Relaxed structures from a DFT study of As on Ga's site near the interface of Al2O3 on cation-terminated In0.5Ga0.5As(001)

They can include metastable forms and reference structures, such as a clean host or a free molecule. Learned potentials proposed many of the starting structures, and made any amorphous part.

A periodic cell (Al58As49Ga27H2In28O98, charge -2), relaxed in r2SCAN:
262
Lattice="11.849 0 0 0 11.7451 0 0.4268 0.5867 31.418" pbc="T T T"
In 6.566 5.603 0.011
In 0.461 0.128 0.054
Ga 9.122 3.141 0.091
O 7.9 10.61 0.119
Ga 2.678 3.328 0.259
In 11.44 6.612 0.274
In 6.156 0.075 0.454
Ga 2.917 9.185 0.864
Ga 8.987 9.284 0.855
As 4.388 4.769 1.521
As 7.67 1.829 1.655
As 10.277 4.714 1.662
As 7.546 7.483 1.749
As 1.693 1.67 1.823
As 1.558 7.478 1.829
As 10.565 10.786 1.888
As 4.449 10.634 2.005
In 0.071 3.223 3.132
In 5.935 3.288 3.07
Ga 9.031 0.368 3.227
Ga 3.105 6.078 3.199
Ga 8.901 6.085 3.241
In 6.027 8.971 3.3
In 0.097 9.12 3.324
Ga 3.028 0.35 3.393
As 7.664 10.545 4.639
As 4.491 1.795 4.712
As 10.333 1.833 4.714
As 1.709 4.628 4.652
As 7.549 4.627 4.69
As 4.356 7.585 4.73
As 10.327 7.559 4.678
As 1.718 10.54 4.793
In 6.057 0.242 6.148
In 0.118 6.111 6.139
Ga 8.987 9.06 6.131
In 11.914 0.299 6.168
Ga 3.067 3.202 6.164
Ga 8.948 3.218 6.191
In 6 6.127 6.176
Ga 3.056 9.065 6.24
As 1.704 1.734 7.628
As 7.624 1.712 7.65
As 4.421 4.647 7.642
As 10.357 4.663 7.628
As 7.612 7.621 7.611
As 4.454 10.534 7.645
As 10.349 10.509 7.606
As 1.685 7.577 7.654
Ga 3.058 0.246 9.094
Ga 8.992 0.214 9.094
In 6.027 3.188 9.127
In 11.936 3.169 9.12
Ga 3.067 6.106 9.106
Ga 8.997 6.154 9.066
In 6.02 9.051 9.14
In 11.931 9.054 9.119
As 7.654 4.694 10.534
As 10.37 1.639 10.566
As 4.432 1.694 10.563
As 1.685 4.666 10.56
As 4.447 7.531 10.585
As 10.339 7.582 10.586
As 1.701 10.517 10.562
As 7.634 10.51 10.588
Ga 9.015 3.188 11.949
Ga 3.051 3.174 11.993
Ga 3.049 9.006 12.004
In 6.046 0.248 12.061
In 6.109 6.132 12.101
In 11.955 6.123 12.073
Ga 8.964 9.023 12.086
In 11.936 11.909 12.107
As 7.631 1.822 13.444
As 4.465 4.608 13.44
As 4.476 10.406 13.429
As 1.695 1.723 13.46
As 10.39 4.565 13.466
As 1.665 7.622 13.546
As 7.697 7.547 13.645
As 10.313 10.437 13.581
Ga 3.06 11.885 14.766
Ga 8.996 0.368 14.888
Ga 3.133 6.117 14.858
In 5.949 3.129 15.018
In 11.978 3.174 15.033
Ga 9.116 5.952 15.061
In 6.069 9.07 15.087
In 11.744 8.824 15.167
As 1.559 10.603 16.22
As 4.514 1.353 16.326
As 1.961 4.545 16.323
As 4.457 7.496 16.433
As 7.471 10.906 16.387
As 10.415 1.641 16.481
As 7.626 4.497 16.496
As 10.28 7.282 16.767
Ga 2.809 8.96 17.499
As 9.356 9.977 17.527
Ga 3.106 2.788 17.614
In 6.502 6.447 17.789
In 0.475 5.955 17.888
In 0.37 0.393 18.031
Ga 8.883 2.852 17.974
O 1.465 7.819 18.178
O 7.148 8.232 18.333
In 6.054 0.432 18.38
O 1.589 2.122 18.551
O 7.88 1.533 18.938
O 4.354 3.301 18.934
H 9.655 3.74 18.991
O 2.729 9.924 19.109
O 8.642 10.27 19.257
O 3.49 6.045 19.501
O 4.228 0.712 19.615
O 0.741 4.724 19.677
Al 4.65 4.819 19.747
Al 1.136 8.611 19.696
Al 7.119 9.279 19.669
O 5.668 10.315 19.698
O 6.173 5.749 19.805
O 11.385 9.366 19.855
Al 1.158 3.031 19.999
O 11.698 11.8 20.024
Al 3.94 10.766 20.104
Al 10.197 10.741 20.167
Al 4.347 2.255 20.571
O 11.962 7.184 20.615
Al 8.052 1.517 20.748
O 11.5 2.579 20.796
O 6.285 2.203 20.885
Al 3.201 6.828 20.978
O 2.357 8.323 20.982
O 9.622 0.586 21.143
O 2.594 2.985 21.053
Al 0.53 5.617 21.167
O 7.221 8.249 21.18
Al 6.263 6.721 21.321
O 4.777 4.032 21.365
Al 10.977 8.47 21.424
O 8.586 3.157 21.484
O 9.592 9.722 21.537
Al 11.463 0.929 21.645
O 3.198 10.661 21.814
Al 10.327 3.362 21.9
Al 6.723 3.72 21.874
O 7.384 11.957 21.915
O 2.189 5.684 21.953
O 4.63 6.956 21.998
O 11.002 5.003 22.144
O 4.316 1.256 22.185
O 1.28 0.978 22.403
Al 3.106 4.114 22.406
O 6.976 5.461 22.354
O 9.876 7.473 22.47
Al 8.456 8.636 22.507
O 0.371 9.16 22.542
Al 2.195 9.282 22.461
Al 6.01 1.122 22.572
Al 9.017 11.494 22.791
Al 2.899 12.143 22.822
O 10.896 11.538 23.105
O 11.042 2.398 23.226
O 6.546 2.732 23.334
Al 10.328 6.08 23.433
O 1.643 3.796 23.6
O 2.916 8.136 23.647
O 4.189 4.785 23.685
O 8.526 10.014 23.725
Al 1.084 2.116 23.788
Al 3.847 6.594 23.778
O 7.606 7.718 23.844
O 8.855 1.202 23.929
Al 11.862 10.313 23.854
Al 7.349 6.004 24.017
O 1.84 10.383 24.109
O 9.02 5.206 24.211
O 6.184 0.493 24.36
O 2.829 1.334 24.362
O 11.784 6.403 24.415
Al 7.351 1.809 24.573
Al 1.216 5.146 24.718
Al 10.347 1.679 24.845
O 5.282 6.818 24.769
Al 2.433 9.013 25.107
Al 8.181 8.957 25.118
O 12.124 1.481 25.218
Al 5.08 4.717 25.229
O 6.853 4.821 25.231
O 11.049 9.581 25.238
O 2.662 5.966 25.259
O 6.359 9.562 25.412
O 9.491 7.591 25.559
Al 8.582 4.153 25.682
Al 11.428 7.798 25.695
O 10.265 3.36 25.762
Al 6.096 11.254 25.83
Al 3.732 1.502 25.872
Al 5.409 8.173 25.912
O 4.668 3.069 25.952
O 7.848 2.54 26.053
O 9.779 0.504 26.244
O 1.27 8.333 26.216
O 3.749 8.786 26.239
O 1.056 4.329 26.297
O 4.599 11.833 26.532
O 8.609 9.713 26.713
Al 10.303 10.52 26.695
Al 0.774 1.066 26.822
O 4.569 5.384 26.916
Al 2.651 5.126 27.009
O 11.17 6.584 27.04
O 2.427 1.512 27.114
Al 11.443 3.673 27.07
Al 9.405 6.663 27.05
O 6.598 7.488 27.09
O 12.126 11.193 27.055
O 8.77 5.044 27.234
O 6.971 12.062 27.19
Al 8.491 1.276 27.329
Al 2.622 8.111 27.602
Al 4.894 3.681 27.72
O 11.581 2.08 27.854
O 1.944 6.465 27.984
Al 7.649 8.841 28.045
Al 5.634 6.341 28.137
O 3.136 3.827 28.197
O 10.845 9.462 28.208
Al 5.444 12.12 28.343
Al 12.132 6.213 28.44
O 4.188 7.573 28.415
O 4.944 2.108 28.455
O 8.868 2.655 28.508
O 6.318 4.615 28.459
O 8.889 7.466 28.467
O 6.08 9.719 28.462
Al 12.23 10.435 28.614
Al 3.111 1.972 28.749
Al 8.066 4.21 28.694
O 11.771 4.502 28.674
O 1.978 9.542 28.692
O 9.257 12.04 28.789
O 3.742 11.914 29.139
Al 10.559 1.435 29.199
Al 5.212 8.57 29.444
Al 10.015 8.482 29.46
O 8.46 9.504 29.526
O 6.206 7.118 29.749
O 11.456 7.191 29.675
O 11.757 11.788 29.71
Al 3.046 10.491 29.763
Al 8.096 11.165 29.777
O 6.547 12.048 29.821
O 1.743 2.137 29.901
Al 0.662 3.541 30.007
O 8.394 4.735 30.392
O 10.918 2.678 30.557
O 4.191 9.391 30.589
H 4.131 3.258 30.694
O 1.506 4.656 31.058
O 10.473 8.818 31.181
O 2.153 10.8 31.245

A periodic cell (Al58As49Ga27H2In28O98, charge -1, net moment 1 μB), relaxed in r2SCAN:
262
Lattice="11.849 0 0 0 11.7451 0 0.4268 0.5867 31.418" pbc="T T T"
In 6.54 5.628 0.022
In 0.465 0.126 0.056
Ga 9.107 3.14 0.098
O 7.889 10.602 0.124
Ga 2.669 3.311 0.236
In 11.447 6.602 0.267
In 6.146 0.067 0.458
Ga 8.984 9.279 0.843
Ga 2.916 9.178 0.859
As 4.407 4.726 1.514
As 7.673 1.807 1.659
As 10.281 4.705 1.658
As 7.558 7.461 1.747
As 1.703 1.661 1.823
As 1.571 7.459 1.821
As 10.568 10.769 1.884
As 4.448 10.619 2.008
In 0.071 3.205 3.126
In 5.949 3.256 3.085
Ga 9.044 0.352 3.228
Ga 3.131 6.069 3.187
Ga 8.91 6.061 3.245
In 6.023 8.949 3.291
In 0.103 9.099 3.316
Ga 3.029 0.334 3.395
As 1.725 4.612 4.629
As 7.669 10.519 4.625
As 4.495 1.772 4.717
As 10.342 1.814 4.717
As 7.557 4.607 4.694
As 10.334 7.541 4.675
As 4.367 7.564 4.733
As 1.718 10.52 4.791
In 6.065 0.214 6.142
In 0.133 6.092 6.126
Ga 8.994 9.041 6.129
In 11.919 0.277 6.171
Ga 3.072 3.187 6.159
Ga 8.955 3.197 6.192
In 6.01 6.106 6.18
Ga 3.058 9.047 6.235
As 1.711 1.716 7.625
As 7.632 1.685 7.646
As 4.424 4.627 7.641
As 10.37 4.643 7.62
As 7.623 7.598 7.612
As 4.458 10.512 7.641
As 10.351 10.49 7.609
As 1.693 7.555 7.651
Ga 3.067 0.229 9.092
Ga 8.995 0.192 9.096
In 6.028 3.159 9.116
In 11.944 3.151 9.117
Ga 3.072 6.085 9.105
Ga 9.013 6.13 9.066
In 6.027 9.031 9.132
In 11.931 9.026 9.114
As 7.66 4.662 10.521
As 10.379 1.619 10.562
As 4.437 1.674 10.566
As 1.691 4.645 10.561
As 4.454 7.512 10.579
As 10.352 7.55 10.594
As 1.699 10.496 10.551
As 7.638 10.486 10.587
Ga 9.019 3.158 11.948
Ga 3.057 3.16 11.993
Ga 3.052 8.989 11.988
In 6.057 0.23 12.058
In 6.117 6.105 12.085
In 11.969 6.095 12.087
Ga 8.97 8.996 12.077
In 11.944 11.89 12.105
As 4.47 4.595 13.44
As 4.471 10.393 13.414
As 1.706 1.704 13.462
As 7.64 1.796 13.453
As 10.402 4.52 13.469
As 1.685 7.608 13.544
As 7.705 7.515 13.633
As 10.317 10.414 13.572
Ga 3.076 11.876 14.767
Ga 8.996 0.325 14.893
Ga 3.149 6.108 14.866
In 5.964 3.126 15.015
In 11.968 3.112 15.049
Ga 9.118 5.91 15.043
In 6.045 9.027 15.044
In 11.762 8.817 15.152
As 1.577 10.592 16.216
As 4.519 1.361 16.328
As 1.944 4.535 16.309
As 7.42 10.868 16.354
As 10.415 1.563 16.513
As 7.638 4.488 16.506
As 4.472 7.477 16.459
As 10.322 7.226 16.715
Ga 2.83 8.966 17.509
As 9.279 9.892 17.517
Ga 3.124 2.814 17.616
In 6.554 6.469 17.801
In 0.521 5.971 17.896
Ga 8.887 2.825 17.974
In 0.468 0.399 18.056
O 1.467 7.839 18.179
O 7.237 8.253 18.343
In 6.045 0.437 18.376
O 1.607 2.149 18.557
O 7.861 1.518 18.935
O 4.367 3.323 18.93
H 9.659 3.707 18.993
O 2.734 9.951 19.104
O 8.649 10.319 19.235
O 3.472 6.056 19.501
O 4.235 0.728 19.615
O 0.726 4.743 19.673
Al 4.649 4.844 19.747
Al 1.124 8.623 19.699
Al 7.131 9.302 19.684
O 5.672 10.326 19.681
O 6.164 5.789 19.802
O 11.378 9.389 19.846
Al 1.157 3.053 20.006
O 11.688 11.825 20.013
Al 3.943 10.783 20.109
Al 10.196 10.763 20.182
Al 4.353 2.274 20.575
O 11.95 7.2 20.599
Al 8.041 1.528 20.751
O 11.499 2.598 20.798
O 6.282 2.219 20.887
O 2.596 3.005 21.05
Al 3.19 6.841 20.981
O 2.351 8.34 20.976
O 9.616 0.599 21.144
Al 0.516 5.635 21.169
O 7.209 8.27 21.186
Al 6.254 6.739 21.333
O 4.779 4.053 21.361
Al 10.965 8.481 21.419
O 8.581 3.168 21.481
O 9.575 9.723 21.519
Al 11.458 0.951 21.654
O 3.198 10.674 21.812
Al 10.32 3.377 21.903
Al 6.719 3.734 21.881
O 2.174 5.697 21.949
O 7.377 11.969 21.918
O 4.619 6.969 21.999
O 10.992 5.019 22.145
O 4.312 1.271 22.186
O 1.278 0.993 22.401
Al 3.098 4.131 22.409
O 6.972 5.476 22.357
O 9.87 7.485 22.471
Al 8.45 8.648 22.512
O 0.364 9.173 22.531
Al 2.189 9.295 22.459
Al 6.005 1.134 22.583
Al 9.008 11.515 22.802
Al 2.895 12.155 22.825
O 10.889 11.543 23.093
O 11.036 2.405 23.223
O 6.542 2.744 23.339
Al 10.319 6.095 23.44
O 1.637 3.808 23.599
O 2.908 8.148 23.644
O 4.184 4.798 23.684
O 8.528 10.027 23.724
Al 1.083 2.127 23.793
Al 3.84 6.608 23.786
O 7.601 7.732 23.846
Al 11.856 10.322 23.849
O 8.85 1.217 23.936
Al 7.339 6.018 24.024
O 1.834 10.395 24.101
O 9.011 5.219 24.218
O 6.18 0.506 24.366
O 2.822 1.344 24.365
O 11.779 6.417 24.415
Al 7.345 1.824 24.583
Al 1.209 5.158 24.718
O 5.281 6.831 24.768
Al 10.339 1.699 24.856
Al 2.429 9.026 25.105
Al 8.179 8.972 25.121
O 12.116 1.496 25.22
Al 5.073 4.724 25.23
O 6.845 4.831 25.235
O 11.044 9.595 25.235
O 2.656 5.978 25.257
O 6.359 9.575 25.416
O 9.486 7.604 25.56
Al 8.572 4.168 25.692
Al 11.423 7.811 25.697
O 10.258 3.376 25.768
Al 6.093 11.266 25.837
Al 3.726 1.511 25.877
Al 5.409 8.185 25.913
O 4.66 3.078 25.954
O 7.843 2.554 26.061
O 1.266 8.347 26.215
O 3.746 8.797 26.235
O 9.772 0.522 26.253
O 1.051 4.34 26.297
O 4.594 11.844 26.538
O 8.608 9.726 26.715
Al 10.3 10.535 26.696
Al 0.767 1.079 26.825
O 4.562 5.393 26.914
Al 2.646 5.136 27.008
O 11.165 6.592 27.037
O 2.42 1.522 27.118
Al 11.439 3.686 27.073
Al 9.401 6.673 27.051
O 6.596 7.498 27.094
O 12.12 11.206 27.055
O 8.758 5.058 27.247
O 6.967 12.076 27.198
Al 8.483 1.296 27.342
Al 2.621 8.123 27.599
Al 4.885 3.693 27.722
O 11.574 2.092 27.859
O 1.943 6.477 27.981
Al 7.653 8.852 28.046
Al 5.625 6.352 28.134
O 3.128 3.838 28.2
O 10.846 9.47 28.206
Al 5.438 12.137 28.348
Al 12.131 6.223 28.433
O 4.188 7.585 28.412
O 4.937 2.121 28.459
O 8.844 2.676 28.526
O 6.303 4.631 28.469
O 8.888 7.474 28.471
O 6.088 9.727 28.468
Al 12.231 10.442 28.611
Al 8.047 4.23 28.71
O 11.766 4.514 28.676
O 1.979 9.553 28.689
Al 3.104 1.983 28.751
O 9.252 12.057 28.799
O 3.736 11.928 29.147
Al 10.562 1.438 29.208
Al 5.213 8.58 29.442
Al 10.019 8.488 29.458
O 8.466 9.513 29.528
O 11.459 7.197 29.671
O 11.758 11.794 29.712
O 6.198 7.123 29.758
Al 3.044 10.499 29.763
Al 8.09 11.172 29.778
O 6.541 12.056 29.826
O 1.737 2.149 29.908
Al 0.65 3.551 30.008
O 8.346 4.751 30.429
O 10.905 2.69 30.56
O 4.191 9.399 30.588
H 4.13 3.257 30.673
O 1.5 4.661 31.064
O 10.476 8.812 31.182
O 2.15 10.795 31.248

A periodic cell (Al58As49Ga27H2In28O98), relaxed in r2SCAN:
262
Lattice="11.849 0 0 0 11.7451 0 0.4268 0.5867 31.418" pbc="T T T"
In 6.533 5.628 0.017
In 0.467 0.118 0.056
Ga 9.101 3.139 0.104
O 7.885 10.6 0.141
Ga 2.668 3.313 0.24
In 11.446 6.594 0.272
In 6.139 0.06 0.468
Ga 2.909 9.164 0.855
Ga 8.982 9.272 0.851
As 4.399 4.731 1.512
As 7.664 1.805 1.661
As 10.271 4.703 1.661
As 7.545 7.458 1.741
As 1.696 1.658 1.82
As 1.563 7.453 1.828
As 10.563 10.77 1.882
As 4.433 10.612 2.006
In 0.059 3.199 3.117
In 5.936 3.255 3.075
Ga 9.035 0.348 3.223
Ga 3.122 6.065 3.186
Ga 8.894 6.059 3.237
In 6.008 8.941 3.28
In 0.091 9.098 3.31
Ga 3.017 0.33 3.389
As 1.711 4.606 4.621
As 7.656 10.509 4.614
As 4.479 1.772 4.707
As 10.329 1.812 4.713
As 7.54 4.607 4.687
As 10.313 7.544 4.663
As 4.355 7.564 4.732
As 1.703 10.521 4.785
In 6.051 0.208 6.115
Ga 3.054 3.181 6.147
In 0.112 6.091 6.096
Ga 8.973 9.035 6.12
In 11.905 0.276 6.161
Ga 8.938 3.198 6.175
In 5.996 6.104 6.171
Ga 3.041 9.049 6.22
As 1.695 1.714 7.622
As 7.61 1.684 7.622
As 4.402 4.628 7.629
As 10.355 4.645 7.6
As 1.661 7.559 7.625
As 7.61 7.587 7.617
As 4.44 10.52 7.624
As 10.326 10.493 7.597
Ga 3.056 0.23 9.08
Ga 8.973 0.203 9.068
In 6 3.146 9.085
In 11.922 3.158 9.094
Ga 3.031 6.088 9.065
Ga 9.002 6.11 9.058
In 6.001 9.034 9.104
In 11.901 9.023 9.087
As 10.356 1.633 10.542
As 1.671 4.648 10.547
As 7.651 4.615 10.503
As 4.4 7.518 10.533
As 1.67 10.495 10.524
As 4.412 1.686 10.57
As 10.345 7.536 10.585
As 7.606 10.505 10.551
In 6.051 0.251 12.042
Ga 8.994 3.122 11.969
Ga 3.031 3.179 11.989
In 6.059 6.075 11.968
Ga 3.002 8.978 11.954
Ga 8.946 9.012 12.001
In 11.958 6.077 12.085
In 11.952 11.933 12.056
As 4.387 10.439 13.347
As 4.492 4.584 13.431
As 7.641 1.744 13.517
As 1.665 1.754 13.483
As 10.351 4.534 13.475
As 7.593 7.54 13.482
As 10.317 10.434 13.472
As 1.688 7.584 13.564
Ga 3.058 11.922 14.759
Ga 8.967 5.997 14.89
Ga 3.2 6.095 14.868
In 5.967 9.057 14.882
Ga 9.011 11.96 14.913
In 5.953 3.106 15.044
In 11.831 3.066 15.081
In 11.721 8.864 15.05
As 2.005 4.406 16.228
As 1.52 10.628 16.17
As 7.511 10.599 16.326
As 4.609 1.244 16.351
As 7.643 4.535 16.478
As 10.297 7.19 16.526
As 4.491 7.575 16.486
As 10.366 1.48 16.577
Ga 2.81 9.101 17.502
As 9.12 9.123 17.522
Ga 3.196 2.679 17.633
In 6.612 6.561 17.761
Ga 8.898 2.866 17.991
In 0.505 0.369 18.115
In 1.585 5.844 18.231
O 1.484 7.891 18.176
O 7.704 8.267 18.446
In 6.253 12.006 18.389
O 1.659 2.106 18.613
O 4.367 3.361 18.93
O 7.849 1.612 18.953
H 9.685 3.767 18.977
O 2.663 10.087 19.08
O 8.391 10.636 19.43
O 3.362 6.038 19.512
O 4.4 0.711 19.617
O 5.594 10.137 19.609
Al 4.658 4.872 19.749
O 6.076 5.965 19.745
Al 1.054 8.64 19.706
O 0.799 4.692 19.786
Al 7.197 9.408 19.808
O 11.302 9.376 19.813
O 11.596 11.807 20.009
Al 1.193 2.986 20.085
Al 3.951 10.791 20.092
Al 10.048 10.781 20.156
Al 4.428 2.274 20.58
O 11.987 7.206 20.63
Al 8.034 1.538 20.776
O 11.504 2.581 20.825
O 6.3 2.264 20.931
O 2.365 8.39 20.925
Al 3.156 6.875 21.041
O 2.655 2.976 21.08
O 9.599 0.641 21.217
Al 0.495 5.635 21.238
O 7.206 8.283 21.215
O 4.801 4.113 21.348
Al 6.244 6.774 21.358
Al 10.95 8.495 21.418
O 8.583 3.189 21.512
O 9.562 9.706 21.518
Al 11.428 0.922 21.674
O 3.208 10.695 21.797
Al 10.322 3.366 21.933
Al 6.762 3.747 21.932
O 2.177 5.707 21.984
O 4.606 6.967 21.988
O 7.354 11.988 21.955
O 4.325 1.285 22.195
O 10.97 5.017 22.177
O 1.269 0.989 22.395
Al 3.112 4.124 22.429
O 6.971 5.505 22.357
Al 2.191 9.323 22.446
O 9.88 7.488 22.48
Al 8.466 8.656 22.542
O 0.368 9.204 22.498
Al 6.002 1.152 22.636
Al 2.898 0.426 22.818
Al 8.992 11.55 22.846
O 10.878 11.545 23.124
O 11.038 2.406 23.252
O 6.534 2.767 23.388
Al 10.292 6.104 23.475
O 1.637 3.805 23.596
O 2.9 8.141 23.612
O 4.196 4.785 23.699
O 8.536 10.042 23.741
Al 1.072 2.122 23.802
Al 3.83 6.596 23.83
O 7.616 7.748 23.861
Al 11.856 10.32 23.853
O 8.837 1.244 23.974
Al 7.285 6.048 24.057
O 1.839 10.388 24.088
O 8.978 5.235 24.237
O 6.17 0.523 24.401
O 2.818 1.336 24.367
O 11.776 6.414 24.419
Al 7.333 1.839 24.636
Al 1.204 5.157 24.723
O 5.317 6.856 24.73
Al 10.339 1.708 24.886
Al 2.431 9.016 25.087
Al 8.189 8.983 25.139
O 12.119 1.499 25.238
Al 5.079 4.643 25.236
O 6.833 4.822 25.249
O 2.655 5.987 25.244
O 11.05 9.592 25.239
O 6.371 9.583 25.421
O 9.497 7.606 25.567
Al 8.57 4.179 25.708
Al 11.428 7.812 25.707
O 10.259 3.39 25.779
Al 3.717 1.477 25.891
Al 5.423 8.19 25.907
Al 6.093 11.263 25.862
O 4.668 3.03 25.967
O 7.842 2.57 26.105
O 1.273 8.344 26.205
O 3.753 8.782 26.209
O 9.772 0.527 26.272
O 1.062 4.338 26.299
O 4.586 11.819 26.559
O 8.616 9.73 26.729
Al 10.307 10.537 26.708
Al 0.763 1.077 26.844
O 4.564 5.371 26.888
Al 2.651 5.13 27.015
O 11.172 6.589 27.043
O 2.419 1.512 27.132
Al 11.445 3.69 27.083
Al 9.407 6.675 27.061
O 6.608 7.49 27.081
O 12.119 11.202 27.06
O 6.964 12.082 27.212
O 8.757 5.064 27.26
Al 8.484 1.296 27.369
Al 2.626 8.121 27.587
Al 4.887 3.678 27.736
O 11.572 2.097 27.869
O 1.949 6.476 27.975
Al 5.632 6.343 28.117
Al 7.658 8.849 28.057
O 3.133 3.833 28.203
O 10.849 9.468 28.214
Al 12.139 6.226 28.442
O 4.197 7.575 28.387
Al 5.436 12.127 28.368
O 4.937 2.112 28.479
O 6.302 4.623 28.464
O 8.892 7.476 28.479
O 6.085 9.718 28.462
O 8.858 2.676 28.551
Al 12.234 10.44 28.618
Al 8.048 4.228 28.719
O 11.775 4.516 28.682
O 1.984 9.547 28.678
Al 3.104 1.975 28.767
O 9.25 12.057 28.816
Al 10.556 1.447 29.219
O 3.734 11.922 29.163
Al 5.21 8.568 29.434
Al 10.022 8.488 29.468
O 8.466 9.511 29.54
O 6.2 7.114 29.744
O 11.466 7.2 29.676
O 11.759 11.797 29.712
Al 3.042 10.487 29.764
Al 8.093 11.169 29.797
O 6.539 12.042 29.839
O 1.736 2.151 29.916
Al 0.649 3.552 30.02
O 8.339 4.751 30.437
O 10.906 2.695 30.571
O 4.185 9.379 30.583
H 4.131 3.256 30.681
O 1.5 4.666 31.071
O 10.476 8.806 31.193
O 2.139 10.777 31.244
